Computed values

bare β-Ga2O3(010), N atom (bonded to 2 C and Hf) of intact adsorbed Hf(NMe2)4, coverage 0.73 per nm²; r2SCAN+rVV10 (remark: the surface is metastable, as it has a lower form; partly dissociated, with a bond stretched by over 18%; a bond of the surface opens); nitrogen–carbon bond length 1.45 Å; nitrogen–hafnium bond length 2.10 Å; z coordinate relative to the highest non-hydrogen atom of the slab without adsorbate 3.7 Å